formula, symmetry, theory, result
ordered YIn0.25Al0.75, P4/mmm, DFT (r2SCAN), number of electrons in occupied 3p states per Al atom 2.2; normalized first moment of the occupied Al 3p projected density of states about E_F -2.29 eV
ordered Rb0.5K0.5Cl, R-3m, r²SCAN+rVV10, "number of electrons in occupied 4p states per Rb atom 6.0; rubidium 4p band centre (filled states only, valence band top at zero) -8.18 eV; number of electrons in occupied 3p states per K atom 6.0; potassium 3p band centre (filled states only, valence band top at zero) -10.79 eV; number of electrons in occupied 3p states per Cl atom 5.8; chlorine 3p band centre (filled states only, valence band top at zero) -0.38 eV"
C16H20N8O8Zn, P-1, r²SCAN+rVV10, "number of electrons in occupied 2p states per N atom 3.7; nitrogen 2p band centre (filled states only, valence band top at zero) -5.69 eV; number of electrons in occupied 1s states per H atom 0.5; hydrogen 1s band centre (filled states only, valence band top at zero) -7.67 eV"
C16H16Cl2N2O3, P-1, r²SCAN+rVV10, "number of electrons in occupied 2p states per C atom 2.7; carbon 2p band centre (filled states only, valence band top at zero) -5.14 eV; number of electrons in occupied 1s states per H atom 0.6; hydrogen 1s band centre (filled states only, valence band top at zero) -5.77 eV; number of electrons in occupied 2p states per O atom 4.5; oxygen 2p band centre (filled states only, valence band top at zero) -3.85 eV"
WSCl4, P-1, r²SCAN+U+rVV10, "number of electrons in occupied 5d states per W atom 4.3; number of electrons in occupied 3p states per S atom 4.1; sulfur 3p band centre (filled states only, valence band top at zero) -1.70 eV; number of electrons in occupied 3p states per Cl atom 5.3; chlorine 3p band centre (filled states only, valence band top at zero) -1.98 eV"
Pd4MoV, Pmmm, DFT (r2SCAN), number of electrons in occupied 3d states per V atom 3.8; normalized first moment of the occupied V 3d projected density of states about E_F -1.73 eV; number of electrons in occupied 4d states per Mo atom 5.1; normalized first moment of the occupied Mo 4d projected density of states about E_F -2.73 eV; number of electrons in occupied 4d states per Pd atom 9.2; normalized first moment of the occupied Pd 4d projected density of states about E_F -3.48 eV
LuOCl, R-3m, r²SCAN+rVV10, "number of electrons in occupied 5d states per Lu atom 1.3; lutetium 5d band centre (filled states only, valence band top at zero) -2.53 eV; number of electrons in occupied 4f states per Lu atom 14; lutetium 4f band centre (filled states only, valence band top at zero) -1.88 eV; number of electrons in occupied 2p states per O atom 4.9; oxygen 2p band centre (filled states only, valence band top at zero) -2.10 eV"
SnAu3Ba3, C2/m, DFT (r2SCAN), number of electrons in occupied 5p states per Sn atom 3.4; normalized first moment of the occupied Sn 5p projected density of states about E_F -2.22 eV
EuHCl, P4/nmm, DFT (r2SCAN), "number of electrons in occupied 3p states per Cl atom 5.4; chlorine 3p band centre (filled states only, valence band top at zero) -5.88 eV"
In2NiSc6, P-62m, DFT (r2SCAN), number of electrons in occupied 3d states per Sc atom 1.8; normalized first moment of the occupied Sc 3d projected density of states about E_F -1.27 eV; number of electrons in occupied 3d states per Ni atom 8.8; normalized first moment of the occupied Ni 3d projected density of states about E_F -2.24 eV; number of electrons in occupied 5s states per In atom 1.3; normalized first moment of the occupied In 5s projected density of states about E_F -5.73 eV
InCoLa4, C2/m, DFT (r2SCAN), number of electrons in occupied 5d states per La atom 2.3; normalized first moment of the occupied La 5d projected density of states about E_F -1.38 eV; number of electrons in occupied 4f states per La atom 0.2; normalized first moment of the occupied La 4f projected density of states about E_F -1.16 eV; number of electrons in occupied 3d states per Co atom 7.9; normalized first moment of the occupied Co 3d projected density of states about E_F -1.89 eV
Pt3La4Te, P6_3/mmc, DFT (r2SCAN), number of electrons in occupied 5s states per Te atom 1.7; normalized first moment of the occupied Te 5s projected density of states about E_F -11.58 eV; number of electrons in occupied 5p states per Te atom 4.5; normalized first moment of the occupied Te 5p projected density of states about E_F -3.20 eV
Co(NO3)2·2H2O, P2_1/c, r²SCAN+U+rVV10, "number of electrons in occupied 2p states per O atom 4.6; oxygen 2p band centre (filled states only, valence band top at zero) -3.85 eV"
Ga3Ru2Ni, Cmmm, DFT (r2SCAN), number of electrons in occupied 4p states per Ga atom 2.1; normalized first moment of the occupied Ga 4p projected density of states about E_F -4.36 eV
Gd4Ba3O9, R3, DFT (r2SCAN), "number of electrons in occupied 2p states per O atom 5.0; oxygen 2p band centre (filled states only, valence band top at zero) -1.37 eV"
C30H12F6N2O2S4, P-1, r²SCAN+rVV10, "number of electrons in occupied 2p states per C atom 2.6; carbon 2p band centre (filled states only, valence band top at zero) -5.37 eV; number of electrons in occupied 1s states per H atom 0.7; hydrogen 1s band centre (filled states only, valence band top at zero) -6.20 eV; number of electrons in occupied 2p states per O atom 4.6; oxygen 2p band centre (filled states only, valence band top at zero) -3.71 eV"